DFT results

## hexagonal La2O3 in P-3m1
DFT-r2SCAN results
mean lattice thermal conductivity at 300 K: 4.070 W/(m K)
lattice thermal conductivity across the c axis at 300 K: 4.145 W/(m K)
lattice thermal conductivity along the c axis at 300 K: 3.921 W/(m K)
mean lattice thermal conductivity at 300 K with a single isotope of each element: 4.071 W/(m K)